First-principles data

formula  space group  case  functional  remark  result
Al(C2H5)I2* -> Al(C2H5)I* + I* on γ-TiAl(110) with Al termination  -  -  r2SCAN+rVV10//rev-vdW-DF2  the same calculation in rev-vdW-DF2 missed its lab check; the slab's lower magnetic state isn't used  forward barrier E_a,fwd, referenced to the adsorbed reactant 0.03 eV; E_TS relative to the gas-phase reactant -2.06 eV
single Ti adatom on a pseudomorphic Ti bilayer on the Ta(110) surface  -  -  transition-state theory on PBEsol  not checked against measurements; the added element's arrangement is assumed; only a scale, as the barrier is under 3 kT  jump rate per path along the easiest diffusion direction at 250 °C 6.9e+10 s⁻¹; jump rate per path along the easiest diffusion direction at 400 °C 1.3e+11 s⁻¹
GaN (wurtzite, compensated vacancies, cation sites 2.08% vacant, N sites 2.08% vacant)  -  fully relaxed Ga47N47 supercell, single-domain  DFT-HSE06  not checked against measurements  piezoelectric constant e33 0.76 C/m²; piezoelectric constant e31 -0.47 C/m²; piezoelectric constant e15 -0.29 C/m²; clamped-film piezoelectric coefficient e31,f -0.66 C/m²
cubic Sc2O3  Ia-3  P on Sc's site, on the 8a site with 6 O neighbours at a mean 2.12 Å  DFT-r2SCAN  -  shortest P–O bond length, q = +2 1.76 angstrom; phosphorus displacement from the lattice site in the +2 charge state 0.00 angstrom; shortest P–O bond length, q = 0 1.68 angstrom; phosphorus displacement from the lattice site in the 0 charge state 0.43 angstrom
m-hafnium dioxide  -  Fe_Hf, spin-polarized, total moment 5 μB at charge state +1 and 4 μB at charge state 0  DFT-r2SCAN  the spin is unsure; one charge would lose its carrier to a band; such energies were too low in their lab check  vertical emission energy for radiative capture of an electron by the defect in charge state +1 3.69 eV
dimerized Si(100) (2×1) with a monolayer of Cl, one on each dimer atom  -  Cl atom (bonded to Al; one of 3 alike) of intact adsorbed AlCl3, adsorbate coverage of 0.85 per nm²  PBEsol ΔSCF on r2SCAN+rVV10 geometries  its lab check passed, but had no case like this  Cl 2p3/2 binding energy (referenced to the vacuum level of the adsorbate-free surface, calibrated to one measured line) 204.14 eV
Gd-doped m-Hf0.5Zr0.5O2 (P21/c), 6.25 cat% Gd, with 1.56% compensating O vacancies  -  fully relaxed Hf15Zr15Gd2O63 supercell, one special quasi-random structure  DFT-PBEsol  not checked against measurements; 4f levels left out  calculated bandgap energy (counting any defect levels) 3.73 eV
gas-phase reaction [ZnH(SMe)]2 → 2 ZnH(SMe)  -  -  CCSD(T)//PBE0-D3(BJ)  not checked against measurements  enthalpy change of dissociation at 298 K 121.2 kJ/mol
polar orthorhombic (Pca21) ZrO2 with Sc on 6.25% of the cation sites and Mo on 3.12% of the cation sites  -  stress-free, one quasi-random Zr29Sc2MoO64 cell, single domain, axis 1 the long one and 3 along the polarization as counted from fluorite  DFT (LDA)  not checked against measurements  second-order elastic constant C44 84 GPa; second-order elastic constant C55 89 GPa; second-order elastic constant C66 126 GPa
the reaction BHOCH(CH2N(CH3)2)(CH3)* → BOCH(CH2N(CH3)2)(CH3)* + H* on Ni(111)  -  -  harmonic transition-state theory on rev-vdW-DF2  this method missed its lab check on barriers  log10 k_f(200 °C) in s⁻¹ 12.7; log10 k_f(300 °C) in s⁻¹ 12.9; log10 k_f(400 °C) in s⁻¹ 13.1; base-10 logarithm of the per-site reverse rate constant in s⁻¹ at 300 °C and unit coverages 9.3
amorphous multicomponent oxide with In, Ga and Zn cations in a mole ratio of 1:2:1  -  Ga atom (bonded to 4 O at 1.83 to 1.88 Å) (the lower in coupling of 2 such), sample 4, generated by quenching, no defect introduced  LAK on r2SCAN geometries  such values missed their lab check; a learned potential made the glass  C_Q(⁷¹Ga) 11.4 MHz
OH-terminated a-MoO3 (4.1 OH/nm²) as a model for molybdenum native oxide  -  reaction Mo(NtBu)2(NMe2)2 → Mo(NtBu)2(NMe2)* + NMe2* (Mo(NtBu)2(NMe2)2 = bis(tert-butylimido)bis(dimethylamido)molybdenum), supercell area 1.46 nm², p_gas = 10 Pa  transition-state theory on optB88-vdW//r2SCAN+rVV10  r2SCAN+rVV10 missed its lab check on sticking probabilities; an electron probably moves on adsorption; from a constrained structure, not a true saddle; its electronic state is in doubt; one patch of a glass that a learned potential made; the adsorbed molecule is an ion; with estimated vibrations  common logarithm of the forward reaction rate coefficient (per second, from the adsorbed state) at 250 °C 1.7
the gas-phase reaction Al(C2H5)2(EtCp) → AlH(C2H5)(EtCp) + C2H4  -  -  RPBE//PBE0-D3(BJ)  the same calculation in ωB97M-V missed its lab check  ΔH_r(T = 298 K) 80.3 kJ/mol
subsurface interstitial C under the Ir(111) surface  -  1.7 C atoms/nm², most stable site 2.15 to 4.3 Å deep  rev-vdW-DF2  this method missed its lab check on pure metals  E_abs (C reference: CH4(g) − 2 H2(g), exothermic if < 0) 3.48 eV; energy relative to the C adatom 2.01 eV
gas-phase dissociative electron attachment e⁻ + SnMe3(NCO) → SnMe2(NCO)⁻ + CH3  -  -  B2GP-PLYP-D3(BJ)//ωB97X-D3(BJ)  not checked against measurements  0 K thermochemical threshold energy 0.44 eV
α-cristobalite SiO2(101) with 4.9 single silanols per nm²  -  reaction O-H* + TiF4 → O-TiF3* + HF (first ligand exchange), 1.63 nm² cell  r2SCAN+rVV10  charges from the smooth valence density  net Bader charge of the reacting Ti at the TS 2.46 e; net Bader charge of the reacting F at the TS -0.71 e
OH-terminated anatase TiO2(001) with 4.7 terminal OH groups per nm²  -  reaction O-H* + O-Ti(NMe2)3* → (O)2Ti(NMe2)2* + HNMe2 (later ligand exchange; following O-H* + Ti(NMe2)4 → O-Ti(NMe2)3* + HNMe2; the grafted Ti is bonded to one O of the surface), 1.28 nm² supercell  RPBE//r2SCAN+rVV10  not checked against measurements  ΔE_rxn (separated products, best site found) 0.28 eV
unsupported 8-cation-layer ZrO2 (100) slab cleaved from the tetragonal P42/nmc phase  -  Miller indices refer to a 3.6 × 3.6 × 5.2 Å cell, 2 O per 37 Å² cell on each surface replaced by 2 F each  one-shot HSE06 on r2SCAN+rVV10 orbitals and geometries  this method missed its lab check; the k-mesh can miss a band edge  ionisation energy from the bulk band edge (mean of both faces) 10.54 eV
gas-phase dissociation Si(O)MeF → Si(O)Me + F  -  -  r2SCAN-D4//ωB97X-D3(BJ)  not checked against measurements  bond cleavage energy at 0 K 6.29 eV
Si(CH3)(OH)* dissociation into SiCH3* and OH* on Ru(0001)  -  -  r2SCAN+rVV10//rev-vdW-DF2  the same calculation in rev-vdW-DF2 missed its lab check  forward barrier E_a,fwd, referenced to the adsorbed reactant 0.74 eV
Cl-loss channel forming SiH2I⁻ in DEA to gaseous SiH2ClI  -  -  r2SCAN-D4//ωB97X-D3(BJ)  not checked against measurements  0 K thermochemical threshold energy 2.46 eV
InBi (indium monobismuthide)  P4/nmm  r2SCAN lattice parameters and atomic positions  HSE06 + Boltzmann transport with a constant relaxation time  the same calculation in r2SCAN missed its lab check on Hall coefficients for a constant mean free path; without dispersion, so weakly bound layers or chains may lie too far apart; the mean Hall coefficient's sign depends on the scattering that is assumed  ordinary low-field Hall coefficient R_H for B ∥ a at 295 K (negative for electrons) -9.16 ×10⁻¹⁰ m³/C; ordinary weak-field Hall coefficient at 295 K with the field along the c axis (negative for electron-like carriers) -5.68 ×10⁻¹⁰ m³/C; direction-averaged initial slope dρ_H/dB of the ordinary Hall resistivity at 295 K (negative if electron-like) -8.00 ×10⁻¹⁰ m³/C
the reaction Rh(acac)(cod)* → Rh(cod)* + acac* on Rh(111) precovered with 5.7 NH per nm²  -  1.57 nm² cell, acac: acetylacetonate, cod: 1,5-cyclooctadiene  optB88-vdW//rev-vdW-DF2  the same calculation in rev-vdW-DF2 missed its lab check on clean surfaces' barriers  forward barrier E_a,fwd, referenced to the adsorbed reactant 1.29 eV; E_TS relative to the gas-phase reactant -0.31 eV
Al2 Mg1  I4_1/amd  r2SCAN lattice parameters and atomic positions  PBEsol + Boltzmann transport with a constant mean free path  the same calculation in r2SCAN missed its lab check  single-band carrier concentration at 295 K from the absolute value of the mean R_H 29.5 ×10²² cm⁻³; μ_Hall/ℓ (T = 295 K, MFP ℓ in nm) 0.287 cm² V⁻¹ s⁻¹